First-principles data

We ran PBEsol on TiNi5BSi2 in Amm2 and found that its electronic DOS in a window of about ±0.4 eV centered on the Fermi energy is 0.604 states/eV per atom.
We ran PBEsol on the (100) surface of Au4O3S3 in C2 (17.1 Å film) and found that its ionization potential (IP) is 5.78 eV.
We ran LDA on the (0001) surface of ilmenite-type MgSnO3 in R-3 (13.9 Å film) and found that its theoretical smallest direct gap is 3.171 eV.
When the neutral point defect V(W) (site 1 of 2) in WMoN2 in P3m1 (32 atoms/cell) is calculated with revTPSS, the electronic DOS in a window of about ±0.4 eV centered on the Fermi energy is 0.363 states/eV per atom.